Q: What does DFT-r2SCAN give for BaGd7Sc7HfO16(0 1 0) [Cm]?
A: The ionisation energy is 3.2 eV.

Task: estimate the r2SCAN+rVV10 result for NaBr(1 1 0) [F-43m].
Answer: ionisation energy 6.9 eV

Q: What does DFT-r2SCAN give for Li2UMo2O10(1 0 0) [P-1]?
A: The ionisation energy is 7.2 eV.

Task: estimate the r2SCAN+rVV10 result for the (0001) surface of Li4BaAs2 [R-3m].
Answer: ionisation energy 3.5 eV

Task: estimate the DFT-r2SCAN result for Cs4TeO5(1 1 0) [I4].
Answer: ionisation energy 2.6 eV

Task: estimate the r2SCAN+rVV10 result for MgGa2O4(0001) [P-3m1].
Answer: ionisation energy 6.6 eV

Q: What does DFT-r2SCAN give for Ti6NbV7S26(0001) [P-3]?
A: The ionisation energy is 5.5 eV.

Task: estimate the DFT-r2SCAN result for Cs3ZnBr5(1 0 0) [I4/mcm].
Answer: ionisation energy 5.8 eV

Q: What does DFT-r2SCAN give for the (100) surface of tetragonal zircon BiVO4 [I41/amd]?
A: The ionisation energy is 7.7 eV.

Task: estimate the DFT-r2SCAN result for the (0001) surface of Ca3(PO4)2 [R-3m].
Answer: ionisation energy 4.9 eV

Q: What does DFT-r2SCAN give for TeSe2(1 0 0) [C2]?
A: The ionisation energy is 5.3 eV.

Task: estimate the DFT-PBEsol result for Sr3InGa3O6(AsO4)2(10-10) [P321].
Answer: ionisation energy 6.0 eV

Task: estimate the r2SCAN+rVV10 result for CaAl2Te4(0001) [R-3m].
Answer: ionisation energy 4.6 eV

Task: estimate the DFT-r2SCAN result for Sc4SeS5(1 1 -2) [C2/m].
Answer: ionisation energy 5.8 eV

Task: estimate the DFT-r2SCAN result for the (100) surface of CaMnSiO5 [C2/c].
Answer: ionisation energy 6.8 eV

Q: What does r2SCAN+rVV10 give for the (221) surface of Cs2Rb2PdTe2Cl2 [Cmmm]?
A: The ionisation energy is 3.7 eV.

Task: estimate the r2SCAN+rVV10 result for Ca3Pb2SnTe6(1 0 -1) [C2/m].
Answer: ionisation energy 4.5 eV

Task: estimate the DFT-r2SCAN result for Rb2CdO2(1 1 0) [I4/mmm].
Answer: ionisation energy 4.0 eV

Q: What does DFT-r2SCAN give for B1 MgO(1 0 0)?
A: The ionisation energy is 5.4 eV.
Experiment gives the (100) surface of MgO (Fm-3m) an ionisation energy of 6.7 eV (rock-salt, (100) face).

Q: What does r2SCAN+rVV10 give for the (001) surface of LaNbO4 [I41/a]?
A: The ionisation energy is 7.2 eV.

Q: What does DFT-PBEsol give for MgHfN2(10-14) [R-3m]?
A: The ionisation energy is 4.1 eV.

Q: What does r2SCAN+rVV10 give for Mg2TeS(1 0 0) [Pna21]?
A: The ionisation energy is 6.2 eV.

Q: What does DFT-r2SCAN give for the (0001) surface of TlSnSbO6 [P312]?
A: The ionisation energy is 7.6 eV.

Task: estimate the DFT-r2SCAN result for BeAl2SiO6(0 1 2) [Pmna].
Answer: ionisation energy 6.8 eV